DFT results

tetragonal BaPt<sub>2</sub>Au<sub>4</sub> in I4/mmm by HSE06 hybrid DFT -> single-crystal elastic constant C33 198.1 GPa, single-crystal elastic constant C44 29.05 GPa, Poisson's ratio (Hill) 0.378, longitudinal wave velocity of the polycrystalline aggregate 3.209 km s⁻¹, polycrystalline shear wave velocity 1.423 km s⁻¹, θ<sub>D</sub>^el 176.6 K
rhombohedral Sc<sub>2</sub>YAlO<sub>6</sub> in R-3 by DFT (PBEsol) -> single-crystal elastic constant C33 232.2 GPa, single-crystal elastic constant C44 59.43 GPa, Poisson's ratio (Hill) 0.273, longitudinal wave velocity of the polycrystalline aggregate 7.899 km s⁻¹, polycrystalline shear wave velocity 4.411 km s⁻¹, θ<sub>D</sub>^el 644.7 K
trigonal BaLaCu<sub>2</sub>As<sub>2</sub> in P-3m1 by DFT (PBEsol) -> single-crystal elastic constant C33 114.0 GPa, single-crystal elastic constant C44 40.94 GPa, Drude plasma energy ħω_p averaged over directions 2.566 eV, ab-plane unscreened plasma frequency 3.068 eV, mean ρ<sub>0</sub> × λ over crystal directions 22.74 10⁻¹⁶ Ω m², in-plane ρ<sub>0</sub> × λ (⊥ c) 16.22 10⁻¹⁶ Ω m²
BSi2Bi in I-42d by DFT (PBEsol) -> single-crystal elastic constant C33 127.4 GPa, single-crystal elastic constant C44 67.10 GPa, Poisson's ratio (Hill) 0.260, longitudinal wave velocity of the polycrystalline aggregate 5.104 km s⁻¹, polycrystalline shear wave velocity 2.905 km s⁻¹, θ<sub>D</sub>^el 359.3 K